Calculated properties

HfMoP$_2$ [Imm2, #44] by PBE → atomic volume 16.2 Å³ per atom
TiGeO$_4$ [P$\bar{4}$2$_1$m, #113], O$_{i}^{×}$ center, 24-site supercell, all Δμ = 0 relative to the elemental phases by RPBE (remark: doubtful: it includes the strain energy of another functional's geometry) → formation energy 2.74 eV
Sc$_2$Ge$_2$Te$_5$ [P$\bar{3}$m1, #164], I$_{Te}$ center (next to 6 Ge), on 1 of 20 sublattice sites by rev-vdW-DF2 → substitution energy 0.60 eV
(1 1 0) zinc-blende CdSe surface, 8.7 Å thick by PET-OMat-S (machine-learned potential) → surface formation energy 0.26 J/m²
(11$\bar{2}$0) NiCoPd surface [P3m1, #156], 3.9 Å thick by PBE → N(E) within ~0.2 eV of E$_F$ 1.436 states/eV per atom, DOS spin polarization near E$_F$ -74.48 %, maximum local spin moment 2.078 Bohr magnetons
(11$\bar{2}$0) Ti$_2$NCl surface [P$\bar{6}$m2, #187], 7.5 Å thick by PBE → surface formation energy 0.91 J/m²
(0 1 0) SnSi$_3$ surface [Fmm2, #42], 9.6-Å-thick slab passivated with hydrogen by HSE06@PBE → calculated lowest direct bandgap 1.514 eV
Zr2Ti2NbN5 [C2/m] by PBEsol → cell length a 10.28 angstrom, length of lattice vector b 3.102 angstrom, lattice parameter c 7.627 angstrom, crystal density 6.934 g/cm3, mean nearest-neighbour distance 2.138 angstrom, conventional unit cell angle β 119.7 °
MoSSe, Se$_{S}^{×}$ center in a sheet, 36-site supercell, all Δμ = 0 relative to the elemental phases by MACE-MPA-0 (machine-learned potential) → formation energy 0.26 eV
zinc-blende AlP [F-43m], (110) surface, 5.8 Å film by PBEsol → ionization potential (IP) 5.59 eV
KMgBi [P4/nmm], (100) surface, 12.2 Å film by PBE → ionization potential (IP) 3.52 eV
TiO$_2$ [I4/m, #87] by HSE06 → calculated width of the largest electronic gap close to E$_F$ 3.057 eV, calculated HOMO-LUMO gap 3.057 eV; vs measured: TiO2 (phase not stated): band gap 3.0 eV (bulk)
Nb$_4$VSe$_8$ [P6$_3$/mmc, #194], P$_{Se}$ center (3-fold site), on 1 of 16 sublattice sites by HSE06 → total spin magnetic moment of the cell 3.729 Bohr magnetons, maximum local spin moment 1.951 Bohr magnetons
Na$_3$PaF$_8$ [I4/mmm, #139], Ba$_{Na}$ center (site 1 of 2), on 1 of 6 sublattice sites by PET-OMat-S (machine-learned potential) → substitution energy -1.50 eV
MgZnO$_2$ [Pmn2$_1$, #31], Zn$_{Mg}^{×}$ center, 32-site supercell, all Δμ = 0 relative to the elemental phases by PBE → formation energy 2.39 eV
t-ZrO$_2$, Cl$_{O}$ center, on 1 of 16 sublattice sites by PBE → total spin magnetic moment of the cell 1 Bohr magnetons, maximum local spin moment 0.504 Bohr magnetons
CsInTe$_3$ [P2$_1$/c, #14] by PBEsol → atomic volume 40.2 Å³ per atom
(0001) LiMg$_2$ surface [P6$_3$/mmc, #194], 22.7 Å thick by r2SCAN+D3(BJ) → electron work function 3.92 eV
Nb$_2$O$_5$ [Pmmn, #59] by MACE-MPA-0+D3(BJ) (machine-learned potential) → formation enthalpy -2.70 eV/atom; vs measured: Nb2O5 (phase not stated): formation enthalpy -1900.8 kJ/mol (298 K)
HfSTe, 2D sheet, in-plane strain ε$_{xx}$ = ε$_{yy}$ = +2% by PBE → ionization potential (IP) 4.78 eV
HfSiO4 [Pmn21], (100) surface, 6.0 Å film by HSE06@PBE → calculated VBM–CBM gap 5.82 eV; vs measured: bulk HfSiO4 (amorphous): band gap 6.0 eV
TiWO5 [Pmn21], (100) surface, 9.4 Å film by PBEsol → calculated VBM–CBM gap 0.99 eV
(1 0 0) V$_3$B$_2$ surface [P4/mbm, #127], 5.7 Å thick by LDA → N(E) within ~0.2 eV of E$_F$ 0.948 states/eV per atom
Al$_2$AsSb [P3m1, #156], V$_{Sb}^{×}$ center, 36-site supercell, all Δμ = 0 relative to the elemental phases by MACE-MPA-0 (machine-learned potential) → formation energy 2.48 eV
Al$_4$As$_3$Sb [Pmm2, #25] by rSCAN → electron effective mass m* 0.25 mₑ
(1 0 1) CuO surface [P4$_2$/mmc, #131], 7.7 Å thick by r2SCAN → electron work function 5.50 eV; vs measured: CuO (C2/c): work function 5.34 eV (photoelectric threshold of semiconductor, surface possibly not fully clean)
ScIn2Al3N6 [P3m1] by r2SCAN → calculated width of the largest electronic gap close to E$_F$ 1.114 eV, calculated HOMO-LUMO gap 1.114 eV
Li$_2$Sr$_2$CTe [Pmn2$_1$, #31] by PBEsol → atomic volume 21.8 Å³ per atom
(11$\bar{2}$0) B$_3$As$_2$Sb surface [P3m1, #156], 7.0 Å thick by PW91 → ionization potential (IP) 5.08 eV
(11$\bar{2}$0) Sn$_2$Si$_3$C$_4$Ge surface [P3m1, #156], 6.9 Å thick by PBE → mean nearest-neighbour distance 1.985 angstrom, slab thickness between the outermost nuclei 6.764 angstrom, shortest interatomic contact 1.778 angstrom
TiCoSi [P$\bar{6}$2m, #189] by PBE → N(E) within ~0.2 eV of E$_F$ 0.714 states/eV per atom
(11$\bar{2}$0) SrCdSnH$_2$ surface [P3m1, #156], 9.5 Å thick by PET-OMat-S (machine-learned potential) → surface formation energy 0.39 J/m²